Computed values

When RbLi2F3 in Immm is calculated with SevenNet-l3i5 (machine-learned potential), the volume is 13.1 Å³ per atom.

When Ti2WMoC4 in C2/m is calculated with r2SCAN meta-GGA, the separation of the closest pair of atoms is 2.158 Å.

When monoclinic Bi1 La1 Rb2 S4 in P2/m is calculated with DD-r2SCANH, the calculated maximum bandgap in the neighbourhood of the Fermi energy is 3.200 eV and the calculated energy of the lowest unoccupied state relative to the highest occupied state is 3.200 eV.

We ran BEEF-vdW on the (010) surface of Sc5HfN6 in C2/m (9.5 Å film) and found that its calculated bandgap is 0.00 eV.

We ran r2SCAN meta-GGA on vanadium at a substitutional site (site 2 of 2) in 4H-germanium in P63/mmc (sublattice concentration 1/32) and found that its a-axis length is 4.006 Å, its unit-cell edge length c is 13.22 Å, its doped-site bond distance d_avg, averaged over the 4 nearest neighbours is 2.474 Å and its relative variation of the volume per atom is 0.783 %.

We ran DFT (PBEsol) on a neutral W vacancy (site 1 of 2) in Ta3NbW2C3 in P3m1 (36-atom cell) and found that its density of electronic states g(E) within roughly 0.4 eV on either side of the Fermi level is 0.371 states/eV per atom.

When a neutral missing In atom (next to 2 As and 2 P) in orthorhombic As1 In4 N1 P2 in Pmm2 (supercell size: 32 atoms) is calculated with DFT (PBEsol), the density of electronic states g(E) within roughly 0.4 eV on either side of the Fermi level is 0.287 states/eV per atom.

We ran DFT-LDA on a substitutional Al impurity at the Si site (next to 6 Sc and 3 Zr) in trigonal Sc1 Si1 Zr1 in P31m (sublattice concentration 1/18) and found that its density of electronic states g(E) within roughly 0.4 eV on either side of the Fermi level is 1.113 states/eV per atom.

When a thin (110)-oriented layer of In1 Y2 Zn1 (~8 Å thick) is calculated with DFT (PBEsol), the a-axis length is 5.129 Å, the cell parameter along the b axis is 7.253 Å, the average nearest-neighbor distance ⟨dNN⟩ is 3.080 Å and the thickness d from the bottommost to the topmost atom is 5.360 Å.

We ran HSE06 hybrid DFT on triclinic Ba1 Cu1 O7 P2 in P-1 and found that its calculated energy of the lowest unoccupied state relative to the highest occupied state is 3.988 eV and its largest local spin magnetic moment μ_spin is 0.799 μB.

When tetragonal Ni1 Rh1 Sb2 Sr1 in P4/nmm is calculated with r2SCAN meta-GGA, the calculated bandgap is 0.00 eV.

We ran PBEsol+DMFT on H2VSeO5 in P-1 and found that its largest persistent d-electron local moment in the paramagnet is 1.039 μB and its largest instantaneous d-electron local moment is 1.603 μB.

We ran BEEF-vdW on a neutral O vacancy (next to 1 Ga, 1 Mn and 1 Sb) in MnGa2SbO8 in Cmmm (24-atom cell, from the pure elements) (remark: doubtful: it includes the strain energy of another functional's geometry) and found that its defect formation energy is 1.30 eV.

We ran PET-MAD-S 1.6+D3(BJ) (machine-learned potential) on the (11-20) trigonal barium metatantalate surface in P-31m (5.3 Å thick film) and found that its surface energy is 0.97 J/m².

We ran DFT (PBEsol) on tetragonal Ir4 Mg3 Ta1 in P4/mmm and found that its density of electronic states g(E) within roughly 0.4 eV on either side of the Fermi level is 0.254 states/eV per atom.

We ran MACE-MPA-0 (machine-learned potential) on the (0 0 1) tetragonal B4 Co4 La1 surface in P42/n (5.6 Å thick film) and found that its surface energy is 2.32 J/m².

We ran HISS on the (0 1 0) orthorhombic Cr1 Pt5 surface in Cmmm (11.7 Å thick film) and found that its total magnetic moment per atom is 0.87 μB/atom.

We ran PET-MAD-S 1.6 (machine-learned potential) on the (1 0 0) orthorhombic As1 S1 Zr1 surface in Immm (5.4 Å thick film) and found that its surface energy is 1.24 J/m².

When the (10-10) hexagonal Co3 V1 Zr2 surface in P63/mmc (13.0 Å thick film) is calculated with vdW-DF3-opt1, the density of electronic states g(E) within roughly 0.2 eV on either side of the Fermi level is 1.241 states/eV per atom.

We ran r2SCAN+SOC on AgLiMnAsTe4 in I-4 and found that its total magnetic moment per atom is 0.51 μB/atom.

We ran HSE06 hybrid DFT on a substitutional P impurity at the Sb site in rhombohedral B2 K1 O6 Sb1 in R-3 (sublattice concentration 1/4) and found that its a-axis length is 4.791 Å, its unit-cell edge length c is 18.45 Å, its doped-site bond distance d_avg, averaged over the 6 nearest neighbours is 1.717 Å and its relative variation of the volume per atom is -3.749 %.

When monoclinic gallium(III) selenide in C2/m is calculated with PBEsol+D3(BJ), the calculated smallest direct gap is 1.224 eV. In the lab, Ga2Se3 (α, sphalerite, F-43m) shows a smallest direct gap of 2.1 eV.

We ran LDA+SOC on a substitutional W impurity at the vanadium site in AlB2-type vanadium diboride in P6/mmm (doped with 25% tungsten) and found that its density of electronic states g(E) within roughly 0.4 eV on either side of the Fermi level is 0.436 states/eV per atom.

We ran DFT (PBEsol) on Hg substituting for Zn in Ag2ZnGeS4 in Pmn21 (1 in 4) and found that its calculated maximum bandgap in the neighbourhood of the Fermi energy is 0.527 eV and its calculated energy of the lowest unoccupied state relative to the highest occupied state is 0.527 eV. When undoped Ag2ZnGeS4 (tetragonal, I-42m) is measured, the band gap is 2.5 eV.